Calculated properties

tetragonal Zr3Al2 (100) (P42/mnm, tetragonal) (film 3.8 angstroms in thickness) was studied in HSE, where its work function φ equals 3.85 eV. Within DFT-LDA, a (001) film of ZrTiSn (thickness t ≈ 8 Å (ordered-cell indices)) (remark: doubtful) is found to have a work function φ of 3.81 eV.